Crystal & Symmetry & System & Functional & Remark & Result \\
\hline
SrPtZn & Ima2, #46 & (001) biaxial strain, ε$_{∥}$ = +1.6%, ε$_{⊥}$ = 0 & PBE & - & average DOS within approximately ±0.2 eV of the Fermi level 0.424 states/eV per atom; E$_{strained}$ − E$_{unstrained}$ 4.161 meV per atom; avg. in-plane stress (+ = tension) 2.113 GPa \\
Ta$_{2}$Nb$_{3}$TiC$_{6}$ & Pm, #6 & - & r2SCAN+rVV10 & doubtful: it includes the strain energy of another functional's geometry & E$_{f}$ -0.80 eV per atom \\
LiAgO & P$\bar{4}$2m, #111 & - & PBE & - & volumetric mass density 4.826 g/cc; mean distance to the closest neighbouring atom 1.926 Å; unit cell dimension a 4.480 Å; lattice parameter c 8.972 Å; ⟨d$_{NN}$⟩ (Li site, 2-fold coordination) 1.822 Å \\
Cs$_{2}$AgCrCl$_{6}$ & P$\bar{3}$m1, #164 & - & r2SCAN & - & total magnetic moment per atom 0.30 μB per atom \\
TiGeSi$_{2}$O$_{8}$ & P3m1, #156 & at 10 gigapascals & r2SCAN & - & relative volume change -6.725 % \\
TiSn3S3Se5 & Pm & on the lattice of ZrSn3S3Se5 & HSE06 & doubtful: the gap is so narrow that the bands may be crossed or inverted & calculated smallest valence-to-conduction band gap at the same k-point 0.673 eV \\
TaMo$_{2}$Cu$_{2}$Al$_{6}$ & Cm, #8 & -0.8% (001) biaxial strain & PBE & - & unit cell dimension a 9.335 Å; cell parameter along the b axis 3.676 Å; lattice parameter c 9.805 Å; volumetric mass density 6.699 g/cc; mean distance to the closest neighbouring atom 2.625 Å; shortest Mo–X distance (X in the first shell) 2.621 Å \\
B3N2Sb & P31m & - & rev-vdW-DF2 & - & average volume per atom 13.8 Å³/atom \\